Calculated properties

compound, space group, system, method, remark, result
H interstitial in an Ru(0001)-electroded amorphous HfO2 stack, -, "3.2 Å inside the electrode from interface 1, 10.5×10¹³ per cm²", DFT-PBEsol, one site in one model; only its sign was checked against measurements, "change in n-type Schottky barrier height, ΔSBH_n (positive with rising EWF) 0.00 eV"
HfSiO4, I41/amd, Ti on Si's site, DD-RSH-CAM, -, nearest-neighbor Ti-O distance (charge state +2) 1.75 Å; titanium displacement from the lattice site in the +2 charge state 1.02 Å; nearest-neighbor Ti-O distance (charge state 0) 1.76 Å; titanium displacement from the lattice site in the 0 charge state 0.00 Å; nearest-neighbor Ti-O distance (charge state -1) 1.85 Å; titanium displacement from the lattice site in the -1 charge state 0.00 Å
gas-phase reaction YI3 + NH3 → YI2(NH2) + HI, -, -, ωB97M-V//PBE0-D3(BJ), not checked against measurements, ΔH_rxn at 298 K 93.6 kJ mol⁻¹; Gibbs free energy of reaction at 298 K and 1 bar 90 kJ mol⁻¹; Gibbs free energy of reaction at 500 K and 1 bar 86 kJ mol⁻¹; Gibbs free energy of reaction at 700 K and 1 bar 82 kJ mol⁻¹
the gas-phase dissociative electron attachment e⁻ + ZrF4(SMe2) → ZrF4⁻ + Me2S, -, -, PBE0-D3(BJ)//ωB97X-D3(BJ), not checked against measurements, "Eth (thermochemical, 0 K) 0.16 eV"
amorphous In-Ga-Zn oxide (In:Ga:Zn = 3:1:2), -, "Zn atom (bonded to 4 O; 3.01 Å from the defect) at an O vacancy holding one H (charge -1; as H on metal; the missing O was bonded to 3 In and 1 Zn; nearest metals Zn at 1.7 Å, In at 2.1 Å, In at 2.4 Å, In at 2.5 Å and In at 3.5 Å)", HSE06 on r²SCAN geometries, "such values missed their lab check; a learned potential made the glass; it may ionize in a larger cell; metals trap two of the electrons, and in HSE06 such forms are almost never as stable as charge +1", ⁶⁷Zn quadrupolar coupling constant C_Q -18.1 MHz
3C-SiC, F-43m, "Gd_Si center, charge -1, no free-carrier scattering, 1e20 defects/cm³", HSE06 (partly with r²SCAN force constants) + T-matrix and Boltzmann transport, "the same calculation in r2SCAN missed its lab check on dopants that give free carriers; the defect's scattering is probably a little low; from a small supercell, whose images affect the defect strongly", κL reduction at 300 K 68 %; increase in thermal resistivity at 300 K 4.0 m K/kW
amorphous InGaZnO4 of low density (5.24 g/cm³), -, "O atom (bonded to 2 Ga and 1 Zn at 1.86 to 1.97 Å), defect-free, quenched sample 1", LAK on r²SCAN geometries, such values missed their lab check; a learned potential made the glass, C_Q (e²qQ/h) of ¹⁷O 4.93 MHz
wurtzite BeO, P63mc, Mo on Be's site, r²SCAN with HSE06 band edges, less sure for a partly filled d or f shell; the host's gap may be too narrow, E(0/+) - E_VBM 5.47 eV; E_CBM - E(0/+) 4.10 eV; E(-/0) - E_VBM 6.87 eV; E_CBM - E(-/0) 2.69 eV